Relaxed structures from a DFT study of an ordered monolayer of the amine C12H27N (R-NH2 → RNH2*, R = dodecyl) on bare NiAl(110)

They can include metastable forms, forms that only their symmetry keeps from distorting, and reference structures, such as a clean host or a free molecule. Many lattices were held, and may come from another functional. Learned potentials proposed many of the starting structures, and made any amorphous part.

A slab (8 Al, 12 C, 27 H, 1 N and 8 Ni atoms), relaxed in rev-vdW-DF2 with the first 8 atoms held:
56
Lattice="-2.8575 4.0411 0 -2.8575 -4.0411 0 0 0 42" pbc="T T F"
Ni -2.857 -2.02 1
Al -4.286 0 1
Al -1.429 0 1
Ni -2.857 2.021 1
Al -1.429 -2.021 3.021
Ni -2.857 0 3.021
Ni 0 0 3.021
Al -1.429 2.021 3.021
Al -1.428 0.012 5.046
Ni -2.879 2.022 5.037
Ni -2.832 -2.019 5.06
Al -4.287 -0.01 5.051
Ni -2.855 -0.01 6.971
Ni -0.008 0 6.969
Al -1.443 2.02 7.132
Al -4.256 2.008 7.341
H -2.657 -2.419 9.441
N -1.718 -1.992 9.458
H -1.843 -0.99 9.662
H -3.294 0.484 9.951
H -1.945 2.566 10.089
C -3.71 1.379 10.453
C -2.591 2.284 10.944
H -4.311 1.036 11.314
H -3.029 3.227 11.324
H -1.308 0.705 11.671
H -2.843 -1.222 11.932
C -1.788 1.622 12.063
C -3.583 -1.525 12.696
H -2.482 1.278 12.854
H -4.056 -0.588 13.044
H -2.438 -3.151 13.55
H -1.007 -1.093 13.724
C -2.87 -2.185 13.875
C -1.772 -1.323 14.491
H -3.614 -2.443 14.653
H -2.198 -0.346 14.788
H -3.537 1.095 15.414
H -4.946 -0.89 15.585
C -3.964 2.074 15.705
C -2.873 2.936 16.336
H -1.877 -2.195 16.466
H -0.442 -0.121 16.61
H -1.814 1.316 17.302
H -3.209 -0.684 17.489
C -2.241 2.301 17.573
C -4.016 -0.881 18.222
H -3.031 2.088 18.317
H -4.437 0.112 18.473
H -2.992 -2.493 19.232
H -1.527 -0.421 19.434
C -3.419 -1.505 19.483
C -2.351 -0.632 20.136
H -4.229 -1.703 20.208
H -2.772 0.337 20.449
H -1.918 -1.112 21.028

A slab (8 Al, 12 C, 27 H, 1 N and 8 Ni atoms), relaxed in rev-vdW-DF2 with the first 8 atoms held:
56
Lattice="5.7149 0 0 0 4.0411 0 0 0 42" pbc="T T F"
Al 1.429 0 1
Al 4.286 0 1
Ni 0 2.021 1
Ni 2.857 2.021 1
Ni 0 0 3.021
Ni 2.857 0 3.021
Al 1.429 2.021 3.021
Al 4.286 2.021 3.021
Al 4.286 0.001 5.037
Ni 0.013 2.02 5.047
Al 1.43 0.002 5.068
Ni 2.843 2.021 5.055
Ni 2.866 0.009 6.971
Ni 5.711 0.004 6.969
Al 4.287 2.033 7.131
Al 1.427 2.039 7.361
H 2.35 1.151 9.548
N 1.606 1.867 9.513
H 5.676 0.612 9.654
H 2.009 2.745 9.869
H 5.375 2.276 10.134
C 0.391 1.452 10.236
H 4.514 3.837 11.646
C 0.55 1.059 11.701
H 1.284 0.233 11.798
H 4.188 1.457 12.143
C 4.91 0.625 12.267
H 0.957 1.903 12.292
H 3.118 3.05 13.58
C 4.925 0.189 13.731
H 5.616 3.376 13.861
H 2.851 0.67 14.117
C 3.531 3.845 14.233
H 5.331 1.007 14.359
H 1.67 2.222 15.489
C 3.497 3.366 15.683
H 4.165 2.491 15.799
H 1.427 3.881 16.049
C 2.09 3 16.158
H 3.914 0.112 16.341
H 0.207 1.372 17.404
C 2.04 2.503 17.602
H 2.698 1.619 17.71
H 5.688 3.033 17.957
C 0.63 2.15 18.072
H 2.465 3.278 18.27
H 4.453 0.53 19.29
C 0.565 1.658 19.518
H 1.221 0.773 19.637
H 4.209 2.188 19.843
C 4.862 1.304 19.968
H 0.983 2.433 20.189
C 4.787 0.813 21.413
H 5.433 3.974 21.567
H 3.76 0.528 21.693
H 5.121 1.593 22.115

A slab (8 Al, 12 C, 27 H, 1 N and 8 Ni atoms), relaxed in rev-vdW-DF2 with the first 8 atoms held:
56
Lattice="-2.8575 4.0411 0 -2.8575 -4.0411 0 0 0 42" pbc="T T F"
Ni -2.857 -2.02 1
Al -4.286 0 1
Al -1.429 0 1
Ni -2.857 2.021 1
Al -1.429 -2.021 3.021
Ni -2.857 0 3.021
Ni 0 0 3.021
Al -1.429 2.021 3.021
Ni -2.877 -2.02 5.05
Al -1.429 -0.012 5.038
Al -4.285 0.008 5.056
Ni -2.837 2.022 5.051
Ni -2.836 -0.005 6.968
Ni -0.02 -0.01 6.964
Al -4.286 1.995 7.155
Al -1.418 2.005 7.334
N -4.356 -1.737 9.448
H -2.407 2.784 9.508
H -3.638 -1.016 9.604
H -1.448 0.236 9.778
C -1.384 1.158 10.39
H -2.095 -2.733 10.468
H -2.243 1.164 11.085
C -2.937 -2.855 11.181
H -2.796 -3.845 11.658
H -2.972 -0.769 11.806
C -2.888 -1.774 12.262
H -3.591 2.308 12.472
H -3.775 -1.88 12.918
C -1.626 -1.837 13.121
H -4.405 1.198 13.581
H -1.618 0.234 13.757
C -1.584 -0.773 14.217
H -2.295 3.216 14.502
H -2.499 -0.852 14.836
C -3.213 3.159 15.121
H -3.196 2.157 15.594
H -3.151 -2.846 15.735
C -0.3 0.192 16.206
H -3.876 0.091 16.525
H -1.227 0.15 16.811
C -4.805 0.053 17.129
H -4.817 -0.952 17.597
H -1.856 -1.916 17.757
C -4.74 1.12 18.222
H -2.606 0.996 18.563
H -2.817 -2.953 18.817
C -3.542 0.955 19.156
H -3.567 -0.055 19.609
H -3.451 3.014 19.813
C -3.479 2.005 20.266
H -1.331 1.876 20.631
H -1.556 -2.077 20.857
C -2.278 1.819 21.194
H -2.308 0.833 21.688
H -2.246 2.589 21.981

A slab (20 Al, 24 C, 54 H, 2 N and 20 Ni atoms), relaxed in rev-vdW-DF2 with the first 20 atoms held:
120
Lattice="-8.5724 8.0821 0 -2.8575 -4.0411 0 0 0 42" pbc="T T F"
Ni -2.857 -2.02 1
Al -4.286 0 1
Al -1.429 0 1
Ni -8.572 2.021 1
Ni -5.715 2.021 1
Ni -2.858 2.021 1
Al -10.001 4.041 1
Al -7.144 4.041 1
Al -4.286 4.041 1
Ni -8.572 6.062 1
Al -4.286 -2.021 3.021
Al -1.429 -2.021 3.021
Ni -5.715 0 3.021
Ni -2.857 0 3.021
Ni 0 0 3.021
Al -7.144 2.021 3.021
Al -4.286 2.021 3.021
Ni -8.572 4.041 3.021
Ni -5.715 4.041 3.021
Al -7.144 6.062 3.021
Ni -2.843 -2.025 5.05
Ni -8.57 2.019 5.01
Al -7.14 4.042 5.046
Al -4.287 -0.013 5.066
Al -1.433 0.006 5.051
Ni -5.69 2.015 5.071
Ni -2.878 2.014 5.057
Al -9.996 4.036 5.063
Al -4.291 4.044 5.055
Ni -8.596 6.061 5.074
Ni -5.737 -0.008 6.971
Ni -2.843 0 6.983
Ni -0.01 0.003 6.967
Ni -5.724 4.042 6.99
Ni -8.542 4.051 6.985
Al -7.159 2.018 7.146
Al -4.288 -2.01 7.187
Al -7.116 6.087 7.152
Al -1.44 -2.015 7.374
Al -4.302 2.038 7.374
H -4.395 0.642 9.404
H -0.464 -0.267 9.472
N -4.362 1.673 9.473
H -9.028 5.087 9.474
N -9.731 5.843 9.483
H -3.431 1.921 9.838
H -6.396 2.048 9.819
H -5.218 4.237 9.755
H -2.015 -2.635 9.887
C -9.273 7.044 10.235
C -5.439 2.186 10.356
H -2.738 -0.494 10.632
C -5.236 3.652 10.697
H -4.259 -2.461 10.806
H -8.341 6.817 10.779
H -7.308 4.104 11.104
C -1.773 -0.511 11.176
H -8.957 2.244 11.23
H -4.245 3.784 11.177
H -5.493 1.584 11.284
C -6.331 4.17 11.626
C -1.452 0.894 11.679
H -1.905 -1.201 12.033
H -3.3 -3.136 12.134
C -6.097 5.601 12.103
H -5.028 -0.524 12.227
H -3.483 1.357 12.264
H -7.94 1.636 12.543
H -6.416 3.506 12.509
C -2.465 1.427 12.692
H -8.144 5.962 12.724
H -9.785 4.142 12.75
C -5.057 -1.174 13.125
C -7.122 6.063 13.138
H -4.05 -1.104 13.578
H -2.473 0.77 13.583
H -4.246 3.338 13.649
C -9.763 3.454 13.621
H -5.816 1.463 13.675
H -8.746 3.548 14.047
H -7.091 5.379 14.009
C -6.097 -0.639 14.108
H -0.381 -0.236 14.227
H -2.031 -2.054 14.286
C -5.838 0.796 14.559
C -10.794 3.904 14.654
H -4.83 0.863 15.01
H -3.273 2.741 14.996
C -2.015 -2.749 15.149
H -7.882 1.246 15.106
H -6.624 3.419 15.147
H -7.911 7.255 15.52
C -6.874 1.311 15.557
H -9.577 5.429 15.589
H -4.074 -2.418 15.726
H -2.865 -0.192 15.798
C -6.616 2.741 16.024
C -3.065 -2.311 16.169
H -6.896 0.641 16.439
H -5.598 2.81 16.448
H -8.65 3.158 16.639
H -7.38 5.337 16.646
C -2.879 -0.88 16.667
H -3.045 -3.005 17.033
H -1.886 -0.78 17.144
C -7.628 3.233 17.058
H -4.952 -0.531 17.158
H -3.745 1.705 17.295
C -7.379 4.665 17.525
C -3.965 -0.434 17.646
H -7.61 2.555 17.934
H -6.364 4.737 17.956
C -3.775 0.998 18.14
H -9.429 5.098 18.131
H -3.985 -1.125 18.508
C -8.408 5.15 18.545
H -2.827 1.106 18.692
H -4.592 1.312 18.81
H -8.221 6.192 18.85
H -8.387 4.526 19.454

A slab (20 Al, 24 C, 54 H, 2 N and 20 Ni atoms), relaxed in rev-vdW-DF2 with the first 20 atoms held:
120
Lattice="2.8575 8.0821 0 -5.7149 4.0411 0 0 0 42" pbc="T T F"
Ni -2.857 2.021 1
Ni 0 2.021 1
Al -4.286 4.041 1
Al -1.429 4.041 1
Al 1.429 4.041 1
Ni -2.857 6.062 1
Ni 0 6.062 1
Al -1.429 8.082 1
Al 1.429 8.082 1
Ni -2.858 10.103 1
Ni 0 0 3.021
Al -1.429 2.021 3.021
Ni -2.857 4.041 3.021
Ni 0 4.041 3.021
Al -4.286 6.062 3.021
Al -1.429 6.062 3.021
Al 1.429 6.062 3.021
Ni -2.857 8.082 3.021
Ni 0 8.082 3.021
Al -1.429 10.103 3.021
Ni -0.006 2.02 5.023
Al 1.429 4.043 5.03
Ni -2.843 6.06 5.043
Al 1.431 8.082 5.042
Al -4.293 4.042 5.051
Al -1.428 4.04 5.059
Ni -0.015 6.062 5.062
Al -1.425 8.085 5.07
Ni -2.842 10.102 5.052
Ni -0.014 10.104 5.051
Ni -0.001 0.006 6.988
Ni -2.876 4.038 6.959
Ni 0.022 4.045 6.968
Ni -2.875 8.084 6.964
Ni 0.022 8.096 6.975
Al -4.295 6.062 7.144
Al 1.438 6.072 7.139
Al -1.417 2.041 7.178
Al -1.443 6.09 7.337
Al -1.436 10.105 7.395
H -0.574 4.972 9.356
N -1.206 5.79 9.428
N -1.352 9.932 9.525
H -3.06 4.867 9.586
H -5.081 3.752 9.736
H -1.751 9.003 9.712
H -0.338 9.855 9.681
H -0.655 6.562 9.828
H -3.342 7.361 9.856
C -2.398 5.462 10.244
H 1.799 6.014 10.322
C -1.975 10.976 10.392
H 0.588 1.881 10.684
C -3.123 6.71 10.728
H -4.101 3.237 11.144
H -2.118 4.827 11.103
H 1.461 8.34 11.11
C -3.236 10.481 11.086
H 0.419 4.285 11.428
C -4.43 6.344 11.434
H -2.463 7.28 11.415
C 1.779 7.571 11.842
H -2.982 9.66 11.784
H -1.416 2.717 12.048
H -0.149 6.596 12.02
C 0.607 3.469 12.151
H -4.237 5.537 12.168
H 2.508 8.069 12.509
C 0.578 7.117 12.672
H -0.467 9.015 12.66
C -0.706 3.066 12.825
H 1.297 3.89 12.909
H -1.478 5.082 13.023
H -3.381 3.452 13.424
H 0.908 6.361 13.411
C -0.125 8.264 13.401
H -0.526 2.191 13.478
C -1.355 4.179 13.648
H -2.056 7.314 13.608
H 0.61 8.789 14.04
C -2.71 3.793 14.239
H -3.562 5.779 14.324
C -1.312 7.816 14.255
H -2.296 9.744 14.288
H -0.668 4.48 14.464
H -2.584 2.918 14.903
H -5.391 4.115 14.868
C -3.39 4.926 15.008
H -0.976 7.046 14.976
C -1.995 8.958 15.01
H -3.946 8.034 15.138
H 0.097 2.446 15.702
C -4.715 4.517 15.65
H -1.264 9.438 15.688
H -2.703 5.304 15.789
H 1.541 6.419 15.812
C -3.22 8.521 15.817
H 1.175 8.824 16.248
H -4.534 3.679 16.349
C 0.29 1.606 16.397
C 1.803 5.632 16.547
H -2.923 7.745 16.548
H -0.165 4.735 16.615
C -1.025 1.159 17.034
H -2.004 3.111 17.122
H -4.755 6.051 17.18
H -0.399 7.17 17.248
H -3.195 10.142 17.247
C 0.543 5.224 17.312
H 2.037 8.405 17.725
C -1.764 2.264 17.785
H -2.175 5.533 18.03
C -0.166 6.393 18.001
H 0.8 4.456 18.066
H 0.146 9.976 18.212
H -1.155 2.659 18.614
C -1.449 5.987 18.726
H 0.526 6.869 18.719
H -1.937 6.854 19.2
H -1.244 5.246 19.515

A slab (20 Al, 24 C, 54 H, 2 N and 20 Ni atoms), relaxed in rev-vdW-DF2 with the first 20 atoms held:
120
Lattice="2.8575 8.0821 0 -5.7149 4.0411 0 0 0 42" pbc="T T F"
Ni -2.857 2.021 1
Ni 0 2.021 1
Al -4.286 4.041 1
Al -1.429 4.041 1
Al 1.429 4.041 1
Ni -2.857 6.062 1
Ni 0 6.062 1
Al -1.429 8.082 1
Al 1.429 8.082 1
Ni -2.858 10.103 1
Ni 0 0 3.021
Al -1.429 2.021 3.021
Ni -2.857 4.041 3.021
Ni 0 4.041 3.021
Al -4.286 6.062 3.021
Al -1.429 6.062 3.021
Al 1.429 6.062 3.021
Ni -2.857 8.082 3.021
Ni 0 8.082 3.021
Al -1.429 10.103 3.021
Ni -2.853 2.019 5.019
Ni 0.004 2.017 5.028
Ni -2.867 10.099 5.025
Al -4.291 4.039 5.055
Al -1.427 4.038 5.066
Al 1.426 4.038 5.052
Ni -2.837 6.059 5.061
Ni -0.021 6.058 5.068
Al -1.426 8.08 5.064
Al 1.43 8.078 5.061
Ni -2.863 4.037 6.977
Ni -0.003 4.043 6.992
Ni -2.857 8.072 6.979
Ni 0.002 8.07 6.989
Ni -2.854 12.117 7.004
Al -1.429 2.017 7.187
Al -4.297 6.062 7.165
Al 1.441 6.054 7.176
Al -1.424 10.088 7.154
Al -1.444 6.051 7.485
H -3.501 3.843 9.425
N -1.353 6.037 9.572
H -1.914 8.078 9.575
H -0.345 5.932 9.751
H -1.8 5.18 9.951
H -3.928 6.609 10.003
H -2.694 2.617 10.116
H -2.331 10.519 10.227
N -3.279 3.43 10.349
C -1.891 7.237 10.293
H 0.16 0.821 10.771
H 1.635 4.912 10.772
C -3.279 6.947 10.836
C -1.684 11.049 10.961
H -1.206 7.515 11.113
H -0.244 3.36 11.411
H -3.216 6.099 11.541
H 1.263 7.305 11.523
C -3.929 8.147 11.518
C -5.323 4.128 11.567
H -1.434 10.318 11.751
C 0.458 3.738 12.18
H -1.847 1.612 12.28
H -4.669 4.646 12.292
H -0.397 5.727 12.272
C 1.958 7.743 12.267
H -3.24 8.563 12.279
H 0.63 2.892 12.872
H -2.199 4.073 12.887
C -0.197 4.879 12.954
H 2.18 6.934 12.989
C 1.266 8.895 13.002
H -0.727 8.047 13.078
C -1.497 4.47 13.646
H -0.869 1.27 13.706
H 0.516 5.267 13.708
H -2.418 6.429 13.718
C 0.012 8.484 13.776
H -0.849 10.471 13.848
H -1.287 3.633 14.34
C -2.162 5.609 14.418
H -4.134 4.723 14.471
H 0.267 7.671 14.482
H -2.655 8.832 14.491
C -0.647 9.634 14.541
H -1.435 6.044 15.13
C -3.418 5.186 15.178
H -4.351 7.136 15.183
C -1.947 9.234 15.242
H 0.067 10.033 15.286
H -2.833 11.208 15.305
H -3.157 4.392 15.903
H 1.101 5.494 15.939
C -4.104 6.338 15.91
H -1.746 8.397 15.936
H -0.374 1.431 15.958
C -2.625 10.376 16.004
H -0.563 3.851 16.623
H -3.389 6.792 16.623
C 0.343 1.894 16.663
C 1.792 5.914 16.695
H 0.874 7.875 16.756
H -1.924 10.785 16.757
H -0.902 6.187 17.348
C -0.326 3.072 17.37
H -5.128 5.149 17.403
H -3.706 9.127 17.395
H -2.351 2.26 17.478
C 1.083 7.04 17.451
C -1.591 2.703 18.142
H 0.402 3.532 18.062
C -0.224 6.602 18.117
H 1.765 7.452 18.22
H -1.171 8.57 18.197
H -2.041 3.589 18.62
H -0.016 5.77 18.815
H -1.377 1.967 18.933
C -0.933 7.728 18.868
H -1.877 7.38 19.316
H -0.303 8.125 19.68
